Relaxed structures from a DFT study of Al on Y's site next to a vacancy of O in Y2O3 (Ia-3)

They can include metastable forms, forms that only their symmetry keeps from distorting, and reference structures, such as a clean host or a free molecule. Many lattices were held, and may come from another functional. Learned potentials proposed many of the starting structures, and made any amorphous part.

A supercell with the defect (1 Al, 47 O and 31 Y atoms, charge -2), relaxed in r2SCAN:
79
Lattice="0 10.6089 0 0 0 -10.6089 -10.6089 0 0" pbc="T T T"
Y -7.99 3.016 -10.588
O -3.823 3.924 -9.565
O -6.806 1.405 -9.541
O -9.104 6.699 -9.547
O -1.543 9.234 -9.548
O -6.339 9.116 -9.283
O -1.091 1.512 -9.209
O -9.585 3.869 -9.201
O -4.25 6.787 -9.244
O -3.961 1.04 -9.123
O -6.673 4.286 -9.079
O -1.377 6.362 -9.112
O -9.238 9.58 -9.097
Y -5.321 2.638 -8.277
Y -10.597 7.987 -8.275
Y -7.63 0.001 -7.957
Y -2.33 0.004 -7.956
Y -2.977 5.29 -7.964
Y -8.307 5.341 -7.922
Y -0.009 2.669 -7.615
Y -5.297 7.948 -7.649
O -9.253 1.069 -6.836
O -1.364 4.281 -6.769
O -6.659 6.356 -6.78
O -3.936 9.524 -6.802
O -4.223 3.774 -6.689
O -9.571 6.805 -6.667
O -1.059 9.152 -6.693
O -6.356 1.465 -6.642
O -6.784 9.206 -6.475
O -1.523 1.389 -6.355
O -3.788 6.652 -6.365
O -9.098 3.94 -6.337
Y -0.004 0.075 -5.273
Y -8.009 2.274 -5.268
Y -2.642 2.983 -5.272
Y -10.574 5.321 -5.27
Y -5.297 5.251 -5.327
Y -2.598 8.276 -5.324
Y -5.355 10.478 -5.26
Y -7.839 7.686 -5.213
O -6.808 3.872 -4.262
O -3.852 1.346 -4.247
O -1.471 6.685 -4.245
O -9.754 1.69 -4.082
O -1.081 3.856 -3.9
O -6.254 6.643 -3.929
O -4.115 9.062 -3.93
O -3.948 4.22 -3.801
O -9.18 6.428 -3.788
O -1.314 9.582 -3.801
O -6.774 0.992 -3.722
Al -7.506 10.016 -3.175
Y -5.339 2.62 -2.991
Y -10.593 7.987 -2.938
Y -7.591 5.296 -2.654
Y -2.99 10.598 -2.657
Y -2.322 5.299 -2.646
Y -5.369 7.996 -2.398
Y -10.574 2.611 -2.281
O -1.419 1.039 -1.498
O -9.228 4.318 -1.498
O -3.954 6.345 -1.503
O -6.791 9.697 -1.52
O -4.274 1.498 -1.383
O -6.344 3.819 -1.371
O -1.095 6.777 -1.388
O -9.735 8.941 -1.217
O -6.813 6.718 -1.065
O -3.87 9.241 -1.058
O -1.5 3.931 -1.02
O -9.291 1.54 -0.812
Y -10.593 0.004 -0.037
Y -5.352 0.03 -0.017
Y -2.657 2.305 0
Y -5.312 5.321 -0.01
Y 0 5.331 -0.003
Y -2.673 7.629 -0.017
Y -8.009 8.333 -0.032

A supercell with the defect (1 Al, 47 O and 31 Y atoms, charge -2), relaxed in HSE06:
79
Lattice="0 10.6089 0 0 0 -10.6089 -10.6089 0 0" pbc="T T T"
Y -7.993 3.02 -10.585
O -3.827 3.924 -9.564
O -6.803 1.402 -9.541
O -9.111 6.7 -9.549
O -1.544 9.233 -9.545
O -6.343 9.118 -9.282
O -1.095 1.513 -9.207
O -9.582 3.876 -9.197
O -4.251 6.783 -9.243
O -3.959 1.042 -9.126
O -6.675 4.283 -9.08
O -1.381 6.361 -9.114
O -9.237 9.576 -9.098
Y -5.323 2.637 -8.282
Y -10.598 7.987 -8.278
Y -2.326 0.005 -7.957
Y -2.983 5.29 -7.964
Y -7.627 10.607 -7.955
Y -8.311 5.343 -7.922
Y -0.01 2.671 -7.613
Y -5.296 7.948 -7.646
O -9.253 1.072 -6.835
O -1.368 4.277 -6.77
O -6.659 6.357 -6.778
O -3.932 9.524 -6.801
O -4.227 3.775 -6.688
O -9.572 6.8 -6.672
O -1.061 9.156 -6.694
O -6.359 1.462 -6.646
O -6.773 9.206 -6.476
O -1.522 1.391 -6.356
O -3.79 6.652 -6.366
O -9.102 3.942 -6.339
Y -0.009 0.084 -5.272
Y -8.014 2.271 -5.267
Y -2.642 2.989 -5.273
Y -5.298 5.249 -5.326
Y -10.577 5.325 -5.273
Y -2.596 8.28 -5.324
Y -5.352 10.476 -5.263
Y -7.829 7.68 -5.212
O -6.805 3.866 -4.259
O -3.85 1.348 -4.244
O -1.472 6.686 -4.244
O -9.761 1.692 -4.082
O -1.083 3.866 -3.904
O -6.259 6.635 -3.928
O -4.111 9.063 -3.932
O -3.946 4.22 -3.804
O -9.181 6.429 -3.789
O -1.315 9.578 -3.804
O -6.766 0.995 -3.729
Al -7.488 10.007 -3.185
Y -5.336 2.62 -2.993
Y -10.597 7.985 -2.935
Y -7.59 5.293 -2.652
Y -2.993 10.597 -2.656
Y -2.318 5.3 -2.646
Y -5.367 7.991 -2.401
Y -10.576 2.612 -2.278
O -1.421 1.039 -1.496
O -9.228 4.316 -1.495
O -3.95 6.342 -1.497
O -6.784 9.687 -1.521
O -4.272 1.494 -1.382
O -6.347 3.819 -1.371
O -1.096 6.774 -1.386
O -9.738 8.946 -1.219
O -6.811 6.716 -1.066
O -3.87 9.238 -1.059
O -1.5 3.93 -1.023
O -9.31 1.558 -0.797
Y -10.594 0.006 -0.038
Y -5.351 0.027 -0.016
Y -2.657 2.303 0
Y -5.313 5.319 -0.01
Y -0.002 5.328 -0.001
Y -2.675 7.624 -0.015
Y -8.015 8.334 -0.034

A supercell with the defect (1 Al, 47 O and 31 Y atoms, charge -2), relaxed in PBEsol:
79
Lattice="0 10.6089 0 0 0 -10.6089 -10.6089 0 0" pbc="T T T"
Y -2.657 2.298 -10.607
Y -7.992 3.023 -10.586
O -3.83 3.921 -9.563
O -6.8 1.402 -9.541
O -9.114 6.7 -9.547
O -1.537 9.23 -9.543
O -6.343 9.121 -9.277
O -1.096 1.504 -9.209
O -9.583 3.873 -9.2
O -4.25 6.78 -9.242
O -3.959 1.042 -9.129
O -6.677 4.282 -9.086
O -1.382 6.363 -9.117
O -9.235 9.576 -9.105
Y -5.324 2.636 -8.284
Y -10.597 7.989 -8.278
Y -2.326 0.002 -7.957
Y -2.987 5.29 -7.964
Y -7.626 10.605 -7.95
Y -8.316 5.338 -7.925
Y -0.013 2.67 -7.614
Y -5.294 7.949 -7.641
O -9.255 1.079 -6.831
O -1.371 4.278 -6.767
O -6.665 6.36 -6.775
O -3.93 9.518 -6.797
O -4.228 3.782 -6.69
O -9.575 6.79 -6.675
O -1.067 9.157 -6.695
O -6.363 1.462 -6.649
O -6.766 9.206 -6.47
O -1.517 1.392 -6.36
O -3.796 6.653 -6.366
O -9.109 3.939 -6.339
Y -0.013 0.088 -5.28
Y -8.011 2.273 -5.27
Y -2.645 2.99 -5.276
Y -10.58 5.321 -5.273
Y -5.297 5.253 -5.325
Y -2.598 8.282 -5.322
Y -5.349 10.481 -5.262
Y -7.838 7.667 -5.228
O -6.801 3.873 -4.26
O -3.846 1.351 -4.243
O -1.473 6.684 -4.239
O -9.749 1.683 -4.078
O -1.086 3.859 -3.904
O -6.265 6.647 -3.93
O -4.116 9.071 -3.929
O -3.947 4.221 -3.809
O -9.182 6.436 -3.798
O -1.309 9.577 -3.808
O -6.757 0.998 -3.735
Al -7.508 10.005 -3.185
Y -5.334 2.621 -2.996
Y -10.6 7.98 -2.937
Y -7.588 5.297 -2.653
Y -2.994 10.599 -2.655
Y -2.317 5.296 -2.645
Y -5.363 7.993 -2.391
Y -10.575 2.611 -2.273
O -1.419 1.039 -1.492
O -9.227 4.317 -1.492
O -3.95 6.341 -1.495
O -6.773 9.676 -1.517
O -4.27 1.489 -1.383
O -6.348 3.823 -1.374
O -1.097 6.772 -1.387
O -9.727 8.947 -1.225
O -6.804 6.715 -1.067
O -3.865 9.236 -1.059
O -1.494 3.927 -1.022
O -9.31 1.554 -0.797
Y -10.594 0.003 -0.037
Y -5.348 0.026 -0.013
Y -5.312 5.318 -0.011
Y -0.002 5.329 0
Y -2.673 7.621 -0.013
Y -8.01 8.332 -0.031

A supercell with the defect (1 Al, 47 O and 31 Y atoms, charge -2), relaxed in RPBE:
79
Lattice="0 10.6089 0 0 0 -10.6089 -10.6089 0 0" pbc="T T T"
Y -2.654 2.307 -10.608
Y -7.989 3.014 -10.592
O -3.816 3.929 -9.57
O -9.1 6.697 -9.553
O -1.546 9.239 -9.554
O -6.81 1.405 -9.544
O -6.332 9.111 -9.283
O -1.083 1.519 -9.211
O -9.588 3.857 -9.205
O -4.255 6.796 -9.245
O -3.96 1.038 -9.115
O -6.671 4.292 -9.072
O -1.376 6.358 -9.107
O -9.239 9.585 -9.094
Y -5.321 2.64 -8.276
Y -10.598 7.987 -8.278
Y -7.626 0.005 -7.958
Y -2.328 0.004 -7.953
Y -2.978 5.291 -7.964
Y -8.308 5.342 -7.922
Y -0.009 2.667 -7.612
Y -5.299 7.95 -7.646
O -9.25 1.061 -6.839
O -1.363 4.283 -6.777
O -6.661 6.355 -6.785
O -3.94 9.531 -6.803
O -4.226 3.768 -6.684
O -9.58 6.814 -6.664
O -1.053 9.142 -6.69
O -6.349 1.475 -6.638
O -6.797 9.212 -6.467
O -3.783 6.651 -6.359
O -1.52 1.38 -6.344
O -9.094 3.943 -6.331
Y -10.595 0.061 -5.269
Y -8.005 2.274 -5.267
Y -2.642 2.979 -5.27
Y -10.578 5.324 -5.271
Y -5.298 5.253 -5.327
Y -2.599 8.277 -5.323
Y -7.848 7.693 -5.207
Y -5.365 10.476 -5.248
O -3.847 1.343 -4.251
O -6.814 3.878 -4.265
O -1.481 6.681 -4.249
O -9.739 1.667 -4.07
O -1.072 3.846 -3.904
O -6.254 6.655 -3.932
O -4.122 9.057 -3.929
O -3.949 4.223 -3.794
O -9.184 6.428 -3.783
O -1.307 9.587 -3.795
O -6.782 0.994 -3.714
Al -7.555 10.001 -3.185
Y -5.341 2.618 -2.991
Y -10.584 7.994 -2.942
Y -7.591 5.298 -2.653
Y -2.988 10.6 -2.657
Y -2.321 5.3 -2.645
Y -5.381 8.008 -2.397
Y -10.566 2.605 -2.285
O -1.41 1.036 -1.504
O -9.231 4.319 -1.508
O -3.956 6.342 -1.51
O -6.794 9.702 -1.518
O -4.273 1.506 -1.38
O -6.341 3.811 -1.368
O -1.087 6.791 -1.386
O -9.714 8.961 -1.239
O -6.819 6.715 -1.057
O -3.861 9.247 -1.053
O -1.504 3.934 -1.016
O -9.264 1.523 -0.833
Y -10.584 0.009 -0.044
Y -5.351 0.033 -0.018
Y -5.311 5.322 -0.011
Y -0.001 5.33 -0.004
Y -2.675 7.632 -0.018
Y -8.005 8.335 -0.031
